PbNb2O6 in P-31c; G0W0@r2SCAN (with r2SCAN's spin-orbit coupling added); calculated lowest direct G₀W₀ quasiparticle gap including SOC: 4.29 eV; calculated Eg,dir − Eg (G0W0+SOC): 0.21 eV
rhombohedral sodium iodate in R3c; G0W0@r2SCAN (with r2SCAN's spin-orbit coupling added); calculated lowest direct G₀W₀ quasiparticle gap including SOC: 4.92 eV; calculated Eg,dir − Eg (G0W0+SOC): 0.00 eV
monoclinic Ag₂HgSiTeS₃ in Cm; G0W0@r2SCAN (with r2SCAN's spin-orbit coupling added); calculated lowest direct G₀W₀ quasiparticle gap including SOC: 1.40 eV; calculated Eg,dir − Eg (G0W0+SOC): 0.20 eV
rhombohedral KNbO3 in R3m; G0W0@r2SCAN (with r2SCAN's spin-orbit coupling added); calculated lowest direct G₀W₀ quasiparticle gap including SOC: 4.70 eV; calculated Eg,dir − Eg (G0W0+SOC): 0.92 eV
tetragonal magnesium beryllium telluride MgBeTe₂ in I-42d; G0W0@r2SCAN (with r2SCAN's spin-orbit coupling added); calculated lowest direct G₀W₀ quasiparticle gap including SOC: 3.27 eV; calculated Eg,dir − Eg (G0W0+SOC): 0.00 eV
tetragonal BaAg₂SiTe₄ in I-42m; G0W0@r2SCAN (with r2SCAN's spin-orbit coupling added); calculated lowest direct G₀W₀ quasiparticle gap including SOC: 0.92 eV; calculated Eg,dir − Eg (G0W0+SOC): 0.00 eV
tetragonal AgCdBeInTe₄ in I-4; G0W0@r2SCAN (with r2SCAN's spin-orbit coupling added); calculated lowest direct G₀W₀ quasiparticle gap including SOC: 1.18 eV; calculated Eg,dir − Eg (G0W0+SOC): 0.00 eV
Be2(BO3)(OH) in Pbca; G0W0@r2SCAN; calculated lowest direct G₀W₀ quasiparticle gap including SOC: 9.43 eV; calculated Eg,dir − Eg (G0W0+SOC): 0.00 eV
LiBiSe2 in Fd-3m; G0W0@r2SCAN (with r2SCAN's spin-orbit coupling added); calculated lowest direct G₀W₀ quasiparticle gap including SOC: 1.81 eV; calculated Eg,dir − Eg (G0W0+SOC): 0.27 eV
trigonal magnesium vanadium oxide Mg₄V₂O₉ in P-3c1; G0W0@r2SCAN; calculated lowest direct G₀W₀ quasiparticle gap including SOC: 3.95 eV; calculated Eg,dir − Eg (G0W0+SOC): 0.04 eV
tetragonal Sr₃PbSe₂S₂ in P4/mmm; G0W0@r2SCAN (with r2SCAN's spin-orbit coupling added); calculated lowest direct G₀W₀ quasiparticle gap including SOC: 1.13 eV; calculated Eg,dir − Eg (G0W0+SOC): 0.00 eV
monoclinic Sn₂SiS₄ in P2₁; G0W0@r2SCAN (with r2SCAN's spin-orbit coupling added); calculated lowest direct G₀W₀ quasiparticle gap including SOC: 2.81 eV; calculated Eg,dir − Eg (G0W0+SOC): 0.25 eV
CaB3O5(OH) in Pna21; G0W0@r2SCAN; calculated lowest direct G₀W₀ quasiparticle gap including SOC: 9.04 eV; calculated Eg,dir − Eg (G0W0+SOC): 0.07 eV
tetragonal Be₂GeO₄ in I-42d; G0W0@r2SCAN (with r2SCAN's spin-orbit coupling added); calculated lowest direct G₀W₀ quasiparticle gap including SOC: 7.23 eV; calculated Eg,dir − Eg (G0W0+SOC): 0.04 eV
monoclinic InSbSe in Pm; G0W0@r2SCAN (with r2SCAN's spin-orbit coupling added); calculated lowest direct G₀W₀ quasiparticle gap including SOC: 1.83 eV; calculated Eg,dir − Eg (G0W0+SOC): 0.27 eV
tetragonal ordered Mg₀.₅Zn₀.₅S in P-4m2; G0W0@r2SCAN (with r2SCAN's spin-orbit coupling added); calculated lowest direct G₀W₀ quasiparticle gap including SOC: 4.50 eV; calculated Eg,dir − Eg (G0W0+SOC): 0.00 eV
CsRbSnBrCl5 in Imm2; G0W0@r2SCAN (with r2SCAN's spin-orbit coupling added); calculated lowest direct G₀W₀ quasiparticle gap including SOC: 4.93 eV; calculated Eg,dir − Eg (G0W0+SOC): 0.00 eV
alpha-sodium antimony disulfide; G0W0@r2SCAN (with r2SCAN's spin-orbit coupling added); calculated lowest direct G₀W₀ quasiparticle gap including SOC: 1.90 eV; calculated Eg,dir − Eg (G0W0+SOC): 0.00 eV
vacancy-ordered double perovskite cesium tin(IV) chloride; G0W0@r2SCAN (with r2SCAN's spin-orbit coupling added); calculated lowest direct G₀W₀ quasiparticle gap including SOC: 5.62 eV; calculated Eg,dir − Eg (G0W0+SOC): 0.00 eV
PbSn3O8 in Immm; G0W0@r2SCAN (with r2SCAN's spin-orbit coupling added); calculated lowest direct G₀W₀ quasiparticle gap including SOC: 2.24 eV; calculated Eg,dir − Eg (G0W0+SOC): 0.00 eV
rhombohedral ordered Hg₀.₂Cd₀.₈Te in R3m; G0W0@r2SCAN (with r2SCAN's spin-orbit coupling added); calculated lowest direct G₀W₀ quasiparticle gap including SOC: 0.97 eV; calculated Eg,dir − Eg (G0W0+SOC): 0.00 eV
GePO3N in P1; G0W0@r2SCAN (with r2SCAN's spin-orbit coupling added); calculated lowest direct G₀W₀ quasiparticle gap including SOC: 7.19 eV; calculated Eg,dir − Eg (G0W0+SOC): 0.22 eV
ZnSiCO in R3m; G0W0@r2SCAN (with r2SCAN's spin-orbit coupling added); calculated lowest direct G₀W₀ quasiparticle gap including SOC: 3.56 eV; calculated Eg,dir − Eg (G0W0+SOC): 0.00 eV
cubic BAsO₃ in P2₁3; G0W0@r2SCAN (with r2SCAN's spin-orbit coupling added); calculated lowest direct G₀W₀ quasiparticle gap including SOC: 8.51 eV; calculated Eg,dir − Eg (G0W0+SOC): 0.00 eV